Computed values

## B2AsSb (P-4m2)
hybrid DFT (HSE06) results
calculated electronic band gap: 1.42 eV

## Rb2AuBr (R-3m)
SevenNet-0+D3(BJ) (machine-learned potential) results
remark: doubtful: it relaxed to a cell whose proportions differ from the given one's by over 8%
stiffness matrix element C44: 12.55 GPa
isotropic Poisson ratio (VRH): 0.281
longitudinal wave velocity of the polycrystalline aggregate: 2.316 km s⁻¹
aggregate shear-wave velocity VS: 1.278 km s⁻¹
Debye temperature ΘD from the average sound velocity: 122.7 K

## InTe (R3m), -4.5% biaxial strain in the (0001) plane
PET-MAD-S 1.6+D3(BJ) (machine-learned potential) results
strain-induced change in total energy: 33.66 meV/atom
half-trace of the in-plane stress tensor (compression negative): -3.630 GPa

## Mg4Co3PtSb4 (P-43m)
DFT-PBEsol results
enthalpy of formation: -0.32 eV/atom

## Cs3LiMoWO8 (P3m1)
hybrid DFT (HSE06) results
volume: 21.4 A^3/atom

## K3VO4 (I-42m), -1% biaxial strain in the (001) plane
LC-ωPBE results
calculated smallest direct gap: 10.69 eV

## MnPd2Ga (Fm-3m)
optPBE-vdW results
volume: 15.0 A^3/atom

## LaPtSbO6 (P312)
DFT (LDA) results
volume: 13.5 A^3/atom

## Rb2NbSeCl5 (I4mm), at 4 GPa
DFT-PBEsol results
remark: doubtful
mean electronic dielectric constant ε∞: 4.778
polarization-averaged long-wavelength refractive index: 2.186

## SbP3O4F4 (P1)
r2SCAN+D3(BJ) results
theoretical density: 3.145 g cm⁻³
average distance from each atom to its closest neighbor: 1.650 Å
a-axis lattice constant: 5.261 Å
lattice constant b: 6.054 Å
cell parameter along the c axis: 6.981 Å
mean Sb-site bond distance (CN = 3): 2.012 Å

## KRbS (P63/mmc)
DFT (r2SCAN) results
electron effective mass: 0.32 m_0

## ZrNi2Si2 (I4/mmm), -0.75% uniaxial strain along [001]
DFT-PBEsol results
electronic density of states near the Fermi level (within about 0.2 eV): 0.572 states/eV per atom
polarization-averaged intraband plasma energy: 5.314 eV
intraband plasma energy for polarisation parallel to the basal plane: 4.651 eV
ωp ∥ c: 6.438 eV
direction-averaged resistivity scaling figure of merit (ρ0λ): 9.443 10⁻¹⁶ Ω m²
basal-plane resistivity scaling figure of merit (ρ0λ): 11.42 10⁻¹⁶ Ω m²